Ga4TeSe2S [P3m1], -2.4% biaxial strain in the (0001) plane by DFT (LDA) => E_strain 10.43 meV per atom, average of the two in-plane principal stresses (tension taken as positive) -3.034 GPa
InAlPAs [R3m], -1.5% biaxial strain in the (0001) plane, other dimensions held by GFN1-xTB (tight binding) => E_strain 5.044 meV per atom, average of the two in-plane principal stresses (tension taken as positive) -2.352 GPa
intermetallic Ca₆MgTl [R3̄m, No. 166], +3% biaxial strain in (0001), no Poisson relaxation by SevenNet-l3i5 (machine-learned potential) => E_strain 8.459 meV per atom, average of the two in-plane principal stresses (tension taken as positive) 1.218 GPa
LiNbO3-type TaLiO₃, (0001) biaxial strain, ε = +1.2% by SevenNet-l3i5+D3(BJ) (machine-learned potential) => E_strain 2.113 meV per atom, average of the two in-plane principal stresses (tension taken as positive) 2.631 GPa
Pb6O [P-31c], -3% biaxial strain in the (0001) plane by TPSS (remark: doubtful) => E_strain 9.685 meV per atom
PbSi₅ (lead silicide) [C2/m, No. 12], (010) biaxial strain, ε = +3% by DFT-PBEsol => E_strain 17.50 meV per atom, average of the two in-plane principal stresses (tension taken as positive) 3.772 GPa
ordered AlP₀.₂₅As₀.₇₅ [Pmm2, No. 25], (001) biaxial strain, ε = -0.8% by DFT-r2SCAN => E_strain 1.159 meV per atom, average of the two in-plane principal stresses (tension taken as positive) -1.029 GPa
Ti₃GeO₈ [P3m1, No. 156], (112̄0) biaxial strain, ε = -1% by rigid-ion Morse (force field) => E_strain 1.751 meV per atom, average of the two in-plane principal stresses (tension taken as positive) -1.220 GPa
ordered BaHf₀.₅Zr₀.₂₅Ti₀.₂₅O₃ [I4mm, No. 107], [100] axis strained uniaxially by -0.5% by DFT-PBE => E_strain 0.316 meV per atom, stress along the uniaxial loading direction (positive for tension) -1.274 GPa
HfTi3O8 [C2/m], +1.6% uniaxial strain along [001] by DFT-PBE => E_strain 1.306 meV per atom, stress along the uniaxial loading direction (positive for tension) 2.366 GPa
Sn2GeC [P-4m2], +1% biaxial strain in the (001) plane by PET-OMat-S (machine-learned potential) => E_strain 1.440 meV per atom, average of the two in-plane principal stresses (tension taken as positive) 1.056 GPa
intermetallic Mn₃Ni₉Ga₄ [P4/mmm, No. 123], (001) biaxial strain, ε = +1.6% by PET-OMat-S (machine-learned potential) => E_strain 1.620 meV per atom, average of the two in-plane principal stresses (tension taken as positive) 1.252 GPa
TiSiO₄ [C2, No. 5], +1.5% biaxial strain in (001), no Poisson relaxation by rigid-ion Morse (force field) => E_strain 6.872 meV per atom, average of the two in-plane principal stresses (tension taken as positive) 3.578 GPa
intermetallic Li₂RhGa [F4̄3m, No. 216], (001) biaxial strain, ε = +1.5% by DFT-PBEsol (remark: doubtful) => E_strain 1.877 meV per atom
MnNiF₄ (manganese nickel fluoride) [Cmmm, No. 65], (001) biaxial strain, ε = +1% by PET-OMat-S (machine-learned potential) => E_strain 1.117 meV per atom, average of the two in-plane principal stresses (tension taken as positive) 1.385 GPa
WCu₂S₂Se₂ [P2, No. 3], [010] axis strained uniaxially by +1.5% by rev-vdW-DF2 => E_strain 1.028 meV per atom
Fe3Ni2 [C2/m], -1.5% uniaxial strain along [001] by SevenNet-0 (machine-learned potential) => E_strain 1.821 meV per atom, stress along the uniaxial loading direction (positive for tension) -3.509 GPa
HfSnO₄ (hafnium tin oxide) [Cmmm, No. 65], [100] axis strained uniaxially by +3% by rev-vdW-DF2 => E_strain 10.46 meV per atom, stress along the uniaxial loading direction (positive for tension) 8.655 GPa
BaPbZr₂O₆ (barium lead zirconium oxide) [Pmm2, No. 25], [001] axis strained uniaxially by -0.8% by MACE-MPA-0 (machine-learned potential) => E_strain 0.500 meV per atom, stress along the uniaxial loading direction (positive for tension) -1.354 GPa
InGa4AlSb6 [Cm], -3% biaxial strain in the (001) plane by PET-OMat-S (machine-learned potential) => E_strain 14.55 meV per atom, average of the two in-plane principal stresses (tension taken as positive) -2.563 GPa
HfZr3O8 [Amm2], -3% uniaxial strain along [001] by PET-MAD-S 1.6 (machine-learned potential) => E_strain 9.838 meV per atom, stress along the uniaxial loading direction (positive for tension) -9.794 GPa
ordered Sn₀.₅Ge₀.₅S₀.₅Se₁.₅ [P3m1, No. 156], (0001) biaxial strain, ε = -1.6% by r²SCAN+D3(BJ) => E_strain 6.321 meV per atom, average of the two in-plane principal stresses (tension taken as positive) -2.671 GPa
InAsS₄, atomically thin sheet, biaxial strain ε∥ = +2% by revPBE => E_strain 7.003 meV per atom, mean in-plane stress (σxx + σyy)/2 (negative in compression) 1.388 N/m
Hg₄GaVO₈ (mercury gallium vanadium oxide) [F222, No. 22], sheared by +3.6% between the [001] and [010] axes by PBE+D3(BJ) => E_strain 0.347 meV per atom, shear stress τ 0.203 GPa